Calculated properties

1. Mo (space group Im-3m), Cl-H pair (Cl on Mo's site and interstitial H), 108-site supercell, 2.17 Å apart, sharing no host neighbours, H beside 3 Mo: r²SCAN change in relaxation volume upon pair formation 0.4 Å^3, greatest distance moved by a host atom 0.08 Å, QTAIM atomic charge q(Cl) -0.78 e, d_min(Cl-Mo) 2.40 Å, Cl off-site displacement 0.59 Å, QTAIM atomic charge q(H) -0.44 e
2. amorphous Al2O3 with 7.2 F per nm², surface F atom (bonded to 2 Al; level with the adsorbate-free surface's top heavy atom) beside reacted SiHCl3 (split into Cl2HSi (on O) and Cl (on Al)), coverage 0.90 per nm²: PBEsol ΔSCF on r2SCAN+rVV10 geometries (remark: its lab check passed, but had no case like this; one small patch, and a learned potential made the glass; the surface is metastable, as it has a lower form; other products may be lower) F 1s binding energy (referenced to the vacuum level of the adsorbate-free surface, calibrated to one measured line) 692.47 eV
3. wurtzite AlN (space group P63mc), Sc on Al's site next to Ti on Al's site, charge 0, spin 1/2, about Cs symmetry, nucleus: Sc with 4 N at 2.03 to 2.09 Å, part of the defect, 3.12 Å from the atom with the most spin: DD-PBE0 on HSE06 geometries site spin magnetisation (Voronoi-cell integration) 0.031 electrons
4. dried amorphous SiO2, with strained, exposed Si and 1.4 free OH per nm², reaction O-H* + InMe3 → O-InMe2* + CH4 (first ligand exchange), cell area 1.45 nm²: HSE06-D3(BJ)//r2SCAN+rVV10 with a CCSD(T) cluster correction (remark: not checked against measurements; may bind too strongly, as part of the slab is held; one patch of a glass that a learned potential made) E(pre-reaction complex) − E(surface) − E(gas-phase reactant) -0.93 eV
5. Hf at the Si site near the interface of orthorhombic Hf0.5Zr0.5O2(100) on a-SiO2, 1.0 Å deep in the a-SiO2 layer measured from interface 2, bonded to 5 O: TASK (remark: one site in one model; shallow levels aren't counted) equilibrium defect charge state for E_F at the orthorhombic Hf0.5Zr0.5O2 VBM 2 e, stable charge q for E_F at the CBM of orthorhombic Hf0.5Zr0.5O2 0.00 e
6. gas-phase dissociation CrO2H(NMe2) → CrO2H + NMe2: B2GP-PLYP-D3(BJ)//ωB97X-D3(BJ) (remark: not checked against measurements; the double hybrid and the other functionals disagree; spin-contaminated) bond strength (BDE, 0 K) 5.96 eV
7. OH-terminated m-HfO2(001) (7.6 bridging OH nm⁻²), C atom (bonded to 3 F and C; C-F 1.33 to 1.37 Å, C-C 1.53 Å) of intact adsorbed hexafluoroacetylacetone (enol), at a coverage of 0.95/nm²: r2SCAN ΔSCF on r2SCAN+rVV10 geometries (remark: its lab check passed, but had no case like this; at best metastable, as a reacted form is lower) C 1s binding energy (referenced to the vacuum level of the adsorbate-free surface, calibrated to one measured line) 297.24 eV
8. the fourth transition state in the aqueous cleavage of the Ge-Ge bond of Ge(OGeH3)3-GeH3 (a cluster model of germanium under its native oxide) by F⁻, 3 further explicit waters, etchant at 1 mol/L, associative path; at this point: H transfer: B3LYP-D4/C-PCM germanium–germanium separation along the bond to the leaving group 4.219 Å, magnitude of the imaginary wavenumber 1242 cm^-1
9. hydroxylated wurtzite ZnO(0001) (5.6 bridging OH/nm²), surface Zn atom (bonded to 3 O, and to O of the adsorbate; 1.2 Å below the adsorbate-free surface's top heavy atom; one of 2 alike) beside intact adsorbed HCOOH, at a coverage of 0.92/nm²: r2SCAN ΔSCF on r2SCAN+rVV10 geometries (remark: the slab has an unscreened polarization field; at best metastable, as a reacted form is lower; a bond of the surface opens) core-hole screening contribution to the Zn 2p3/2 BE shift relative to the substrate signal 0.26 eV
10. Zr (space group #194), B(i) center, most favorable site, B 6-fold coordinated to Zr, μ_B referenced to B2H6 consumed and H2 formed: RPBE on rescaled r2SCAN geometries (remark: the same calculation in r2SCAN missed its lab check on heats of solution) solution energy without ZPE correction -0.44 eV, E_sol incl. r2SCAN ZPE -0.77 eV
11. gas-phase dissociative ionization e⁻ + ZrCl2(NMe2) → ZrCl2 + NMe2⁺ (rearranged) + 2 e⁻: r2SCAN-D4//ωB97X-D3(BJ) (remark: not checked against measurements) minimum energy thermochemically required for the reaction at 0 K 9.95 eV
12. adsorbate-free W(110), surface W atom (bonded to 10 W, and to 2 C of the adsorbate; 0.2 Å above the adsorbate-free surface's top heavy atom; one of 2 alike) beside intact adsorbed MgCp2, at a coverage of 0.88/nm²: r2SCAN ΔSCF on r2SCAN+rVV10 geometries (remark: its lab check passed, but had no case like this; partly dissociated, with a bond stretched by over 18%) binding energy of the W 4f7/2 photoemission line (zero at the Fermi level, calibrated using one measured line) 31.32 eV, W 4f7/2 CLS relative to the substrate component -0.07 eV, W 4f7/2 core-level shift excluding final-state screening, relative to the same line of the substrate 0.08 eV, core-hole screening contribution to the W 4f7/2 BE shift relative to the substrate signal -0.15 eV
13. BeSe (space group #216), fully relaxed (111)[-1-12] shear deformation: HSE06 on r2SCAN geometries (remark: on a coarse k-mesh that may miss the band edges) band gap at the r2SCAN maximum stress 2.02 eV
14. gas-phase Cl/N(CH3)2 exchange between ZrCl4 and Al(N(CH3)2)3 yielding Zr(N(CH3)2)Cl3 and Al(N(CH3)2)2Cl: ωB97M-V//ωB97X-D3(BJ) (remark: not checked against measurements) ΔH_rxn at 298 K -23.8 kJ mol⁻¹, ΔG of reaction at 100 °C and 1 bar -36.9 kJ mol⁻¹, ΔG of reaction at 200 °C and 1 bar -40.2 kJ mol⁻¹, ΔG of reaction at 300 °C and 1 bar -43.4 kJ mol⁻¹, ΔG of reaction at 400 °C and 1 bar -46.6 kJ mol⁻¹
15. amorphous indium zinc oxide with an atomic In:Zn ratio of 1:3, Zn atom (neighbours O at 1.95, 2.00, 2.14 and 2.19 Å; H at 1.65 Å; nearest metal Zn at 2.79 Å; 1.65 Å from the defect) at interstitial H (charge -1; as H on metal; nearest metals Zn at 1.7 Å, Zn at 1.8 Å, Zn at 2.4 Å, Zn at 3.0 Å and Zn at 3.3 Å): r²SCAN (remark: not checked against measurements; a learned potential made the glass; it may ionize in a larger cell; usually not the lowest form at this charge; without the cell's charged background, about 0.2 eV higher per unit of positive charge; with the core hole its sign may differ) ΔE_B(Zn 1s, initial state) with respect to the pristine-film Zn average -0.49 eV, initial-state Zn 1s core-level shift (CLS) from the same atom's binding energy in the pristine structure -0.31 eV
16. anatase TiO2, (112) film at 0% biaxial strain, space group I41/amd, the ideal anatase cell's axes a ≤ b: GGA-PBEsol (remark: the same calculation in r2SCAN+rVV10 missed its lab check; r2SCAN+rVV10 missed a lab check of how strain shifts anatase's soft mode) relative contribution of the soft mode to the lattice dielectric constant along a 0.82, fraction of the b-axis ionic permittivity due to the soft mode 0.82
17. CH3N(CH3)CH2CHNCH2 adsorbed on Al-terminated NiAl(100): RPBE//rev-vdW-DF2 (remark: the same calculation in rev-vdW-DF2 missed its lab check) ΔE_form with CH4, NH3 and H2 gases as the energy reference 5.62 eV
18. BiSbTe3 (space group #10), Pd(i) center, alloy with ordered site occupancies: r2SCAN+rVV10 with HSE06 band edges (remark: a lower state may be missing; a further charge may be stable; this method missed its lab check) only stable charge state 0.00 e
19. the aqueous cleavage of the In-O bond of In(OH)2(H2O)-OIn(OH)2(H2O) (a cluster model of In2O3) by HF, 3 further explicit waters, etchant at 1 mol/L, a path on which the metal first binds the new group: ωB97M-V/C-PCM//B3LYP-D4 (remark: this method missed its lab check; the change with temperature is unreliable; the metal has fewer neighbors than in many solids, so may react far more easily than its film; the metal may hold too few waters; ωB97M-V's barriers on metals are below measured ones; forms with a further bridge, which can be much lower, were left out) log10(k_Eyring/s⁻¹) per bond at 80 °C with 1 mol/L etchant 6.4
20. MoP (space group #187), cleavage along the (10-11) plane, isostructural with WC, split between atomic planes initially 1.75 Å apart, exposing Mo on one face and P on the opposite face: r²SCAN (remark: r2SCAN probably overstates the clean faces' magnetism) unrelaxed separation energy at an opening displacement of 0.15 Å 0.181 J/m², unrelaxed separation energy at an opening displacement of 0.3 Å 0.603 J/m², unrelaxed separation energy at an opening displacement of 0.45 Å 1.132 J/m², unrelaxed separation energy at an opening displacement of 0.5 Å 1.316 J/m², unrelaxed separation energy at an opening displacement of 0.6 Å 1.682 J/m², unrelaxed separation energy at an opening displacement of 0.8 Å 2.363 J/m²
21. bixbyite In2O3 (space group #206), nearest-neighbor Mg(In)–Zn(In) pair, charge -1, spin 1/2, on the In site with 6 O at a mean 2.18 Å and the In site with 6 O at a mean 2.19 Å, about C1 symmetry, nucleus: O with 2 In at 2.17 to 2.26 Å and 1 Mg at 2.18 Å, with the most spin: HSE (remark: this charge is never the stable one) integrated p spin density inside the atomic PAW sphere 0.688 electrons
22. amorphous gallium zinc oxide with an atomic Ga:Zn ratio of 2:1, O atom (bonded to 3 Ga; to 4 Ga without the defect; 3.52 Å from the defect) at an O vacancy (charge +2; the missing O was bonded to 2 Ga and 1 Zn; nearest metals Zn at 1.7 Å, Ga at 2.2 Å, Ga at 2.6 Å, Ga at 3.1 Å and Zn at 3.1 Å): HSE06 on r2SCAN geometries (remark: such values missed their lab check; a learned potential made the glass; includes a lasting rearrangement of the glass) ¹⁷O QCC (C_Q) 6.18 MHz
23. non-crystalline Hf2Si2O5N2, reaction Hf-N + HCl → Hf-Cl + H-N of one molecule with one Hf-N bond, reaction at the bond whose TS lies lowest of those examined: r2SCAN+rVV10 (remark: barely checked against measurements; a learned potential made the glass; probably about 0.2 eV too low, to judge by coupled cluster on molecules; the search is unsure in glasses with a metal; the molecule may have easier ways to react; the attacked bond doesn't fully break) E_TS − E(lowest state of the molecule beside the bond) 0.43 eV
24. gaseous Mg(OMe), name: methoxomagnesium: binary-encounter-Bethe (BEB) theory on G0W0 levels//ωB97X-D3(BJ) (remark: this method missed its lab check) maximum total electron-impact ionization cross section 8.54 Å²
25. normal Si-Si bond near the interface between SiO2 and Si0.5Ge0.5(001) strained to the Si lattice constant, 1.6 Å into the Si0.5Ge0.5 from interface 1, total charge 0, reaction: Si-Si + HCl → Si-Cl + H-Si: r2SCAN+rVV10 (remark: one path at one site in one model; not checked against measurements) E_IS − E(site⁰) − E(HCl, gas) 0.21 eV, ΔE_FS vs. neutral site + HCl(g) 0.72 eV
26. clean (100) surface of silicon with p(2×2) ordering of buckled dimers, surface Si atom (bonded to 3 Si, and to Zr of the adsorbate; 0.1 Å below the adsorbate-free surface's top heavy atom; one of 2 alike) beside intact adsorbed Zr(NEtMe)4, at a coverage of 0.42/nm²: r2SCAN ΔSCF on r2SCAN+rVV10 geometries (remark: its lab check passed, but had no case like this; partly dissociated, with a bond stretched by over 18%) Si 2p3/2 binding energy (referenced to the vacuum level of the adsorbate-free surface, calibrated to one measured line) 103.43 eV, Si 2p3/2 CLS relative to the substrate component -0.81 eV, Si 2p3/2 core-level shift excluding final-state screening, relative to the same line of the substrate -0.80 eV, core-hole screening contribution to the Si 2p3/2 BE shift relative to the substrate signal -0.01 eV
27. ZnTe (space group #216), Bi(Zn) center: HSE nearest-neighbour Bi–Te distance, charge state +1 2.94 Å, Bi off-site displacement, q = +1 0.16 Å, nearest-neighbour Bi–Te distance, charge state 0 2.91 Å, Bi off-site displacement, q = 0 1.06 Å, nearest-neighbour Bi–Zn distance, charge state -1 2.71 Å, Bi off-site displacement, q = -1 1.05 Å
28. amorphous In-Ga oxide (In:Ga = 1:2), O atom (bonded to 2 In and 2 Ga at 1.88 to 2.61 Å), defect-free, quenched sample 7: r2SCAN with semicore states (remark: such values missed their lab check; a learned potential made the glass) ¹⁷O QCC (C_Q) 3.93 MHz
29. an extra Ga atom in amorphous La2Si2O7, Fermi level at mid-gap: HSE06 on r2SCAN geometries (remark: not checked against measurements; a learned potential made the glass) most stable charge state 3 e
30. Pca2₁ ZrO2 with La on 6.25% and Mo on 3.12% of the cation sites, stress-free boundary conditions, one quasirandom Zr29La2MoO64 simulation cell, whole-cell polarization switching that swaps polar and spacer layers: r2SCAN+rVV10 (remark: not checked against measurements) activation barrier for ferroelectric switching 27.6 meV per formula unit, total energy change on polarization reversal with the dopant configuration frozen 4.4 meV per formula unit, P_s along c (ΔP/2) 51.2 μC cm⁻²
31. amorphous In-Ga-Zn oxide (In:Ga:Zn = 1:2:1), H atom (neighbours Ga at 1.63 Å (which has 3 O), In at 2.29 Å (4 O), In at 2.31 Å (5 O); nearest O at 2.56 and 2.62 Å) at an O vacancy holding one H (charge 0; as H on metal; the missing O was bonded to 2 In and 1 Ga; nearest metals Ga at 2.0 Å, In at 2.1 Å, In at 2.2 Å, In at 3.2 Å and Zn at 3.3 Å): r²SCAN (remark: not checked against measurements; a learned potential made the glass; it may ionize in a larger cell; this form is never the stable one in HSE06) ¹H isotropic hyperfine parameter a 43 MHz, ¹H hyperfine coupling tensor principal component (smallest in magnitude) 35.3 MHz, principal value of A(¹H) with the second-largest magnitude 35.6 MHz, largest-magnitude principal value of the ¹H hyperfine tensor 58.3 MHz
32. amorphous indium zinc oxide with an atomic In:Zn ratio of 1:2, O atom (neighbours Zn at 1.96 Å (which has 4 O), Zn at 1.98 Å (4 O), In at 2.14 Å (5 O), In at 2.46 Å (5 O); 3.73 Å from the defect) at an O vacancy (charge +2; the missing O was bonded to 5 Zn; nearest metals Zn at 2.0 Å, Zn at 2.1 Å, Zn at 2.1 Å, Zn at 2.5 Å and Zn at 2.5 Å): r2SCAN with half a core hole (remark: such values missed their lab check; a learned potential made the glass; includes a lasting rearrangement of the glass) O K-edge XAS onset shift vs. the same atom in the defect-free structure -0.07 eV, centre-of-gravity shift of the O K-edge absorption spectrum with respect to the same atom in the defect-free cell -0.28 eV